Simulation summary

V_O defect in the interface region of a-Al2O3 on a-SiO2, interface 2, depth 4.1 Å into a-Al2O3, 3 aluminum neighbors / TASK (remark: one site in one model; shallow levels aren't counted; includes a wider rearrangement of the stack; the carrier is trapped on other atoms nearby; a lower structure may be missing) / stable charge with the Fermi level at the VBM of amorphous Al2O3: 2 e / stable charge with the Fermi level at the CBM of amorphous Al2O3: 0.00 e
bare, unpassivated (0001) surface of the α polymorph of Al2O3, surface Al atom (bonded to 3 O, and to O of the adsorbate; 0.1 Å above the adsorbate-free surface's top heavy atom; one of 3 alike) beside intact adsorbed W(CO)6, 0.73 nm⁻² coverage / PBEsol ΔSCF on r2SCAN+rVV10 geometries (remark: its lab check passed, but had no case like this; its calibration, in a metal, may not carry over) / core-level Al 2p3/2 binding energy (from the vacuum level of the adsorbate-free surface, calibrated to one measured line): 78.80 eV
4H-carborundum, F-on-C substitution complexed with a B-on-C substitution, ground-state configuration in each charge state / hybrid DFT (HSE06) (remark: not checked against measurements) / relaxation volume (charge 0): 8.8 Å³ / slope of the formation energy with tensile biaxial strain in the (001) plane (charge 0): -165 meV/% / slope of the formation energy with tensile strain under uniaxial stress along [100] (charge 0, minimum over orientations): -150 meV/% / slope of the formation energy with tensile strain under uniaxial stress along [100] (charge 0, maximum over orientations): 86 meV/%
freestanding (111)-oriented Hf0.5Zr0.5O2 thin film 5 cation layers thick, cut from the ferroelectric orthorhombic Pca2_1 phase, polar axis c, Hf and Zr in alternate planes, at +1.5% biaxial strain, with 1 × (OH⁻ added on the positive face and H⁺ added on the negative face) per 47 Å² cell / one-shot HSE06 on r2SCAN+rVV10 orbitals and geometries (remark: not checked against measurements; sensitive to the arrangement of H; the k-mesh can miss a band edge) / ionisation energy (polarization's positive face): 7.32 eV / ionisation energy (polarization's negative face): 6.63 eV / electron affinity (polarization's positive face): 2.03 eV / electron affinity (polarization's negative face): 1.34 eV / calculated band gap (counting any surface states): 5.3 eV
gas-phase reaction InMe2(StBu) → InMe2(SH) + Me2C=CH2 / transition-state theory on CCSD(T)//PBE0-D3(BJ) (remark: not checked against measurements) / log10 of the high-pressure rate constant in s⁻¹ (200 °C): -12.7 / log10 of the high-pressure rate constant in s⁻¹ (300 °C): -7.9 / log10 of the high-pressure rate constant in s⁻¹ (400 °C): -4.5
reaction Al(CH3)2Cl2* → Al(CH3)Cl2* + CH3* on Al-terminated γ-TiAl(110) / optB88-vdW//rev-vdW-DF2 (remark: this method puts whole depositions too far uphill) / reaction energy (each species adsorbed separately): -0.11 eV
isolated neutral La–Bi diatomic system, lowest-lying state found, measured from the free-atom dissociation limit / scalar-relativistic ωB97M-V (remark: not checked against measurements; lacks spin-orbit coupling, which matters here) / interaction energy (2 Å apart): 7.994 eV / interaction energy (2.2 Å apart): 2.103 eV / interaction energy (2.4 Å apart): -0.842 eV / interaction energy (2.6 Å apart): -2.023 eV
non-crystalline In–Ga–Zn oxide with [In]:[Ga]:[Zn] = 4:1:1, Zn atom (bonded to 5 O; 3.63 Å from the defect) at an O vacancy holding one H (charge -1; as H on metal; the missing O was bonded to 3 In and 1 Zn; nearest metals Ga at 1.7 Å, In at 1.7 Å, In at 2.5 Å, In at 2.9 Å and Zn at 3.2 Å) / DFT (r2SCAN) (remark: not checked against measurements; a learned potential made the glass; metals trap two of the electrons, and in HSE06 such forms are almost never as stable as charge +1; without the cell's charged background, about 0.2 eV higher per unit of positive charge; with the core hole its sign may differ) / initial-state Zn 1s binding-energy shift (relative to its element's mean in the defect-free film): -0.08 eV / initial-state Zn 1s binding-energy shift (relative to the same atom without the defect): 0.01 eV